Computed values

Crystal & Case & Theory & Remark & Result \\
\hline
SiO$_{2}$ (amorphous, surface OH: 4.1 nm⁻²) & band of the rock of CH3 bonded to Si (the highest in wavenumber of 3 such; 2 modes per cell) at the reacting site after the step O-H* + SiMe3Cl → O-SiMe2Cl* + CH4, in-plane cell area of 1.5 nm² & r2SCAN+rVV10 & such values missed their lab check in r2SCAN+rVV10; one small patch, and a learned potential made the glass; the product may have lower forms & intensity-weighted band center in the harmonic approximation 843 cm⁻¹; harmonic vibrational frequency upon H-to-D isotopic substitution 721 cm⁻¹ \\
Si(100)-(2×1), with one NH2 and one H on each dimer, and every NH2 on the same side of the row & band of the antisymmetric N-H stretch of NH2 bonded to Si (4 modes per cell), 1.2 nm² cell & rev-vdW-DF2 & - & intensity-weighted band center in the harmonic approximation 3455 cm⁻¹ \\